Simulation summary

Within LAK on r2SCAN geometries, an In atom (bonded to 6 O; 2.48 Å from the defect) at an O vacancy (charge +2; the missing O was bonded to 2 In and 1 Ga; nearest metals Ga at 2.0 Å, In at 2.3 Å, In at 2.5 Å, Ga at 2.7 Å and In at 3.0 Å) in amorphous InGaO_x (In/Ga = 2/1) (remark: such values missed their lab check, which had only other elements; a learned potential made the glass) is found to have an indium-115 quadrupolar coupling C_Q of -231 MHz.
An In atom (bonded to 6 O at 2.09 to 2.52 Å) in amorphous mixed oxide of indium, gallium and zinc in the atomic proportions 1:2:1 (melt-quench model no. 8, without defects) was studied in r2SCAN with semicore states (remark: such values missed their lab check, which had only other elements; a learned potential made the glass), where its indium-115 quadrupolar coupling C_Q equals 220 MHz.
An In atom (bonded to 6 O; 2.87 Å from the defect) at interstitial H (charge -1; as a hydroxyl; nearest metals Zn at 2.5 Å, In at 2.5 Å, Zn at 2.5 Å, In at 2.9 Å and Zn at 3.1 Å) in amorphous InZnO_x (In/Zn = 2/1) was studied in LAK on r2SCAN geometries (remark: such values missed their lab check, which had only other elements; a learned potential made the glass; it may ionize in a larger cell; metals trap two of the electrons, and in HSE06 such forms are almost never as stable as charge +1), where its indium-115 quadrupolar coupling C_Q equals -217 MHz.
Within LAK on r2SCAN geometries, an In atom (bonded to 6 O; 3.84 Å from the defect) at an O vacancy with one H 3.0 Å away (charge -1; as H on metal; the missing O was bonded to 1 In and 2 Zn; the metals nearest to the vacant site are In at 1.5 Å, Zn at 1.7 Å, Zn at 2.6 Å, Ga at 3.1 Å and Zn at 3.1 Å) in amorphous mixed oxide of indium, gallium and zinc in the atomic proportions 1:1:4 (remark: such values missed their lab check, which had only other elements; a learned potential made the glass; metals trap two of the electrons, and in HSE06 such forms are almost never as stable as charge +1) is found to have an indium-115 quadrupolar coupling C_Q of 100 MHz.
Within HSE06 on r2SCAN geometries, an In atom (bonded to 6 O; 3.88 Å from the defect) at an O vacancy holding one H (charge +1; as H on metal; the missing O was bonded to 4 In; nearest metals In at 2.0 Å, In at 2.1 Å, In at 2.2 Å, In at 2.9 Å and In at 3.5 Å) in amorphous In$_{2}$O$_{3}$ (a-In$_{2}$O$_{3}$) (remark: such values missed their lab check, which had only other elements; a learned potential made the glass) is found to have an indium-115 quadrupolar coupling C_Q of -198 MHz.
An In atom (bonded to 6 O at 2.04 to 2.35 Å) (the higher in coupling of 2 such) in amorphous mixed oxide of indium, gallium and zinc in the atomic proportions 3:2:1 (melt-quench model no. 5, without defects) was studied in LAK on r2SCAN geometries (remark: such values missed their lab check, which had only other elements; a learned potential made the glass), where its indium-115 quadrupolar coupling C_Q equals 281 MHz.
Within LAK on r2SCAN geometries, an In atom (bonded to 5 O at 2.04 to 2.29 Å) in amorphous InZnO_x (In/Zn = 5/1) (melt-quench model no. 4, without defects) (remark: such values missed their lab check, which had only other elements; a learned potential made the glass) is found to have an indium-115 quadrupolar coupling C_Q of -191 MHz.
Within LAK on r2SCAN geometries, an In atom (bonded to 5 O; 3.17 Å from the defect) at interstitial H (charge -1; as a hydroxyl; nearest metals Ga at 2.3 Å, In at 2.6 Å, In at 2.8 Å, In at 2.8 Å and Ga at 3.0 Å) in amorphous mixed oxide of indium, gallium and zinc in the atomic proportions 3:1:2 (remark: such values missed their lab check, which had only other elements; a learned potential made the glass; it may ionize in a larger cell; metals trap two of the electrons, and in HSE06 such forms are almost never as stable as charge +1) is found to have an indium-115 quadrupolar coupling C_Q of -250 MHz.
Within r2SCAN, an In atom (with a share of the trapped electrons; neighbours O at 2.15, 2.19, 2.22 and 2.33 Å; nearest metal Ga at 2.68 Å; 4.92 Å from the defect) at an O vacancy holding one H (charge -1; as H on metal; the missing O was bonded to 1 In, 2 Ga and 1 Zn; nearest metals Zn at 1.9 Å, Ga at 1.9 Å, In at 2.5 Å, Ga at 2.9 Å and Ga at 3.1 Å) in amorphous InGaZnO4 (remark: such values missed their lab check, which had only other elements; a learned potential made the glass; it may ionize in a larger cell; metals trap two of the electrons, and in HSE06 such forms are almost never as stable as charge +1; includes a lasting rearrangement of the glass) is found to have an indium-115 quadrupolar coupling C_Q of 162 MHz and an EFG tensor asymmetry of 0.76.
An In atom (bonded to 6 O at 2.11 to 2.44 Å) in amorphous In-Ga oxide (In:Ga = 1:1) (defect-free, quenched sample 7) was studied in LAK on r2SCAN geometries (remark: such values missed their lab check, which had only other elements; a learned potential made the glass), where its indium-115 quadrupolar coupling C_Q equals 210 MHz.
Within LAK on r2SCAN geometries, an In atom (bonded to 6 O at 2.11 to 2.28 Å) in amorphous mixed oxide of indium, gallium and zinc in the atomic proportions 1:4:1 (melt-quench model no. 8, without defects) (remark: such values missed their lab check, which had only other elements; a learned potential made the glass; the sign means little, as η is near 1) is found to have an indium-115 quadrupolar coupling C_Q of 153 MHz.
An In atom (bonded to 5 O; to 6 O without the defect; 2.54 Å from the defect) at an O vacancy (charge +2; the missing O was bonded to 1 In, 2 Ga and 1 Zn; nearest metals Zn at 2.2 Å, Ga at 2.3 Å, Ga at 2.3 Å, In at 2.5 Å and Ga at 3.3 Å) in amorphous mixed oxide of indium, gallium and zinc in the atomic proportions 2:3:1 was studied in r2SCAN (remark: such values missed their lab check, which had only other elements; a learned potential made the glass; includes a lasting rearrangement of the glass), where its indium-115 quadrupolar coupling C_Q equals 259 MHz and its EFG tensor asymmetry equals 0.65.
Within r2SCAN, an In atom (bonded to 6 O; 3.39 Å from the defect) at an O vacancy (charge +2; the missing O was bonded to 2 In and 2 Zn; nearest metals In at 2.1 Å, Zn at 2.2 Å, In at 2.6 Å, Zn at 2.8 Å and In at 3.4 Å) in amorphous mixed oxide of indium, gallium and zinc in the atomic proportions 5:1:3 (remark: such values missed their lab check, which had only other elements; a learned potential made the glass) is found to have an indium-115 quadrupolar coupling C_Q of -184 MHz and an EFG tensor asymmetry of 0.72.
An In atom (neighbours O at 2.07, 2.14, 2.16 and 2.20 Å; H at 1.80 Å; nearest metal Ga at 3.03 Å; 1.8 Å from the defect) at an O vacancy holding two H (charge 0; as two H on metals; the missing O was bonded to 3 In; nearest metals In at 1.9 Å, In at 2.1 Å, In at 2.3 Å, In at 3.1 Å and Ga at 3.4 Å) in amorphous mixed oxide of indium, gallium and zinc in the atomic proportions 2:1:1 was studied in LAK on r2SCAN geometries (remark: such values missed their lab check, which had only other elements; a learned potential made the glass), where its indium-115 quadrupolar coupling C_Q equals -246 MHz and its EFG tensor asymmetry equals 0.66.
An In atom (with a share of the trapped electrons; neighbours O at 2.09, 2.13 and 2.16 Å; nearest metal In at 2.85 Å; 2.69 Å from the defect) at interstitial H (charge -1; as a hydroxyl; nearest metals Ga at 2.4 Å, In at 2.7 Å, In at 2.7 Å, In at 2.9 Å and In at 3.1 Å) in amorphous mixed oxide of indium, gallium and zinc in the atomic proportions 4:1:1 was studied in r2SCAN (remark: such values missed their lab check, which had only other elements; a learned potential made the glass; metals trap two of the electrons, and in HSE06 such forms are almost never as stable as charge +1; includes a lasting rearrangement of the glass), where its indium-115 quadrupolar coupling C_Q equals -316 MHz and its EFG tensor asymmetry equals 0.57.
Within HSE06 on r2SCAN geometries, an In atom (with a share of the trapped electrons; neighbours O at 2.10, 2.13, 2.21 and 2.36 Å; nearest metal In at 2.86 Å; 2.94 Å from the defect) at interstitial H (charge -1; as a hydroxyl; nearest metals In at 2.6 Å, Zn at 2.6 Å, Zn at 2.6 Å, In at 2.7 Å and In at 2.8 Å) in amorphous mixed oxide of indium, gallium and zinc in the atomic proportions 2:1:2 (remark: such values missed their lab check, which had only other elements; a learned potential made the glass; it may ionize in a larger cell; metals trap two of the electrons, and in HSE06 such forms are almost never as stable as charge +1) is found to have an indium-115 quadrupolar coupling C_Q of 182 MHz and an EFG tensor asymmetry of 0.12.